LaTaN2O (P21/m)
functional: TASK
calculated max. energy gap near E$_F$: 3.052 eV
calculated HOMO-LUMO gap: 3.052 eV
experimental value: LaTaN2O (phase not stated): optical gap 2.0 eV (powder, diffuse reflectance onset)

β-boron oxide, bromine substituting for oxygen (3-fold site), 1 in 18
functional: DD-r2SCANH
calculated max. energy gap near E$_F$: 5.007 eV
calculated HOMO-LUMO gap: 4.265 eV
net magnetic moment of the simulation cell (spin only): 1 μB
largest on-site spin moment: 0.153 μB
experimental value: undoped B2O3 (α, hexagonal, P3121): band gap 9.0 eV